First-principles data

We ran r2SCAN+rVV10 on an orthorhombic Co<sub>2</sub>Si (100)/orthorhombic Rb<sub>2</sub>PtS<sub>2</sub> (001) stack, fit 2 and found that its shortest interatomic distance across the interface is 2.23 Å and its interfacial dipole is 3.77 eV. We ran r2SCAN+rVV10 on P212121 Ag2GeO3(001) on P3221 SiO2(01-11), fit 2 and found that its W<sub>sep</sub> is 1.58 J m⁻², its shortest interatomic distance across the interface is 1.62 Å and its interfacial dipole is 0.608 eV.